Calculated properties

r2SCAN run on tetragonal Cu2MnMgS4 (#121), (100) facet, film 8.0 angstroms in thickness finished: surface energy per unit area = 0.98 J/m2
r²SCAN+D3(BJ) run on hexagonal MoNb2TaS8 (#187), substitutional scandium impurity at the tantalum site, 1 in every 4 substituted finished: DOS near EF (about ±0.4 eV) = 0.288 states/eV per atom, spin polarization near EF = -36.59 %, largest local magnetic moment (spin contribution) = 0.578 Bohr magnetons
LDA run on tetragonal Au2Zr (#139), (100) facet, film 3.5 angstroms in thickness finished: surface energy per unit area = 2.36 J/m2
vdW-DF-cx run on orthorhombic distrontium silicate (Sr2SiO4) (#70), substitutional gallium impurity at the silicon site, 1 in every 6 substituted finished: net magnetic moment of the simulation cell (spin only) = 0.972 Bohr magnetons, largest local magnetic moment (spin contribution) = 0.124 Bohr magnetons